At the DFT-r2SCAN level, a neutral yttrium-on-calcium antisite in CaYPd5Ge2 (P4/mmm) (36-atom cell) shows an average outward displacement of the defect's nearest neighbors of -0.020 Å and a maximum displacement of a host atom from its unrelaxed position of 0.025 Å.

According to optPBE-vdW, In8PAs3Sb4 (Pmm2) has an E_f of -0.14 eV/atom.

According to DFT (LDA), Ni substituting for Zn in MgZn2Al2 (I4/mmm) (1 in 10) (remark: doubtful: it includes the strain energy of another functional's geometry) has a substitutional energy of -0.79 eV.

According to DFT-PBEsol, MgZr3Co2 (P4/mmm) has an E_f of -0.16 eV/atom.

At the SevenNet-0 (machine-learned potential) level, the (001) surface of LaPdIn2 (Cmcm) (14.9 Å film) shows an E_surf of 0.73 J m-2.

At the HSEsol level, Mn3Co4Ga (I4/mmm) shows a net magnetization of 2.02 μB per atom.

According to DFT-r2SCAN, the (11-20) surface of RuCo2PtAl4 (R-3m) (4.1 Å film) has a near-Fermi-level density of states (DOS, window half-width ≈ 0.2 eV) of 0.381 states/eV per atom, a spin polarization P close to the Fermi level of -22.52 % and a largest single-site spin moment (m_max) of 1.561 Bohr magnetons.

At the HISS level, the (001) surface of Ir2Ni (Pnma) (3.9 Å film) shows a work function of 4.64 eV.